Computed values

With optB86b-vdW, we obtain for a 5-layer stack of WS2 in AbA BcB AbA BaB AcA stacking (sites lettered from the bottom, anions in capitals) (remark: not checked against measurements) a valence band maximum relative to the vacuum above of -5.368 eV and a conduction band minimum relative to the vacuum above of -4.267 eV.